Simulation summary

compound, symmetry, system, functional, remark, result, measured
NaLiMn₂S₄, Pmm2, "As_{S} defect (site 1 of 4), 25% As-doped", DFT (PBEsol), not the ground state, density of states within about 0.4 eV of the Fermi energy 0.325 states/eV per atom; spin polarisation in the vicinity of the Fermi level -14.07 %; net spin magnetization integrated over the cell 6.461 μB; highest spin magnetic moment among all atomic sites 3.235 μB, -
Li₂In₂SeS₃, C2, "P_{S} defect (site 2 of 2), 8.33% P-doped", DFT (PBEsol), -, net spin magnetization integrated over the cell 1 μB; highest spin magnetic moment among all atomic sites 0.395 μB, -
Cs₂IBr, I4/mmm, "neutral I_{Br} defect, -0.8% biaxial strain in the (001) plane, 32-atom supercell", DFT (PBE), -, calculated largest Eg near the Fermi energy 4.310 eV; calculated energy gap between occupied and unoccupied states 4.310 eV, -
Ag₃LiS₂, Ibam, -, DFT (PBEsol), -, volume per atom 20.7 Å3/atom, -
Heusler MnFe2Al, Fm-3m, "neutral Mn-on-Al antisite, 32-atom cell, from the pure elements", MACE-MPA-0 (machine-learned potential), -, ΔEf 0.91 eV, -
BAl₃P₂As₂, P3m1, "neutral P_{Al} defect (next to 4 As), supercell size: 32 atoms, reference: pure elements", SevenNet-l3i5 (machine-learned potential), -, ΔEf 1.51 eV, -
CdZnTe₂(1 1 0), I-42d, 11.1 Å thick layer, HSE06@PBE, -, calculated lowest direct bandgap 2.249 eV, -
GaAl₄Sb₅, Imm2, "neutral Sbᵢ defect, supercell size: 30 atoms, reference: pure elements", MACE-MPA-0 (machine-learned potential), -, ΔEf 2.52 eV, -
NaAlI₄, Pnma, "neutral V_{Na} defect, 24-atom supercell", DFT (r2SCAN), -, net spin magnetization integrated over the cell 0.939 μB; highest spin magnetic moment among all atomic sites 0.115 μB, -
Sc₃InGa₂N₆, Cm, -, BLYP, doubtful: it includes the strain energy of another functional's geometry, formation energy -0.98 eV per atom, -
Ti₃SeS₂(0 1 0), Cm, 9.8 Å thick layer, DFT (r2SCAN), -, density of states within about 0.2 eV of the Fermi energy 0.535 states/eV per atom, -
4H-SnS₂, -, "2D form, 1 layer thick", HSE06@PBE, -, electron affinity (EA) 4.94 eV, "SnS2 (P-3m1): electron affinity = 4.16 eV (single crystal, 300 K, slight surface contamination, possible band bending, XPS and IPES)"
NaCd2Ga, F-43m, -, PBE+D3+SOC, doubtful: the cell and its end members may not have kept one structure, ΔH_mix relative to NaCd₃ (Fm-3m) and NaGa₃ (Fm-3m) -0.080 meV per atom, -
KI, -, "(001) surface slab, film thickness ~10 Å", DFT (PBEsol), -, electron affinity (EA) 1.70 eV, -
chalcopyrite CuInSe₂(1 1 0), I-42d, 8.2 Å thick layer, PET-MAD-S 1.6 (machine-learned potential), -, E_surf 0.42 J m-2, -
Li2PdO2, Immm, "neutral Pd vacancy, 45-atom cell", revPBE, "doubtful: the moment doesn't fit the electron count, so bands are partly filled on this k-mesh", net spin magnetization integrated over the cell 1.778 μB; highest spin magnetic moment among all atomic sites 0.268 μB, -
TaWSi4, Cmmm, "neutral Ta vacancy, 36-atom cell", DFT (PBEsol), -, density of states within about 0.4 eV of the Fermi energy 0.281 states/eV per atom, -
wurtzite AlN, P6₃mc, "neutral V_{N} defect, 48-atom supercell, Al-rich conditions", DFT (PBEsol), -, ΔEf 3.14 eV, -
Ga₂TeSe, P3m1, "2D form, 3 layers thick", PBEsol+D3(BJ), doubtful, E_vac − E_VBM 5.27 eV, -
Mg₂H₄MoWO₁₀, P1, -, PET-OMAD-S (machine-learned potential), -, volume per atom 11.8 Å3/atom, -
gamma-TiCu(1 0 0), P4/nmm, 4.7 Å thick layer, RPBE, -, density of states within about 0.2 eV of the Fermi energy 1.228 states/eV per atom, -
Ta₃C₂Si, P6₃/mmc, -, DFT (PBEsol), -, density of states within about 0.4 eV of the Fermi energy 0.439 states/eV per atom, -
TiMoS₄, P-6m2, "neutral V_{S} defect (next to 3 Mo), 24-atom supercell", rev-vdW-DF2, -, average nearest-neighbor outward relaxation at the defect site -0.015 Å; maximum change in position of a host atom 0.084 Å, -
TiZrCN, R3m, "neutral V_{Ti} defect, 28-atom supercell", DFT (r2SCAN), -, average nearest-neighbor outward relaxation at the defect site 0.135 Å; maximum change in position of a host atom 0.152 Å, -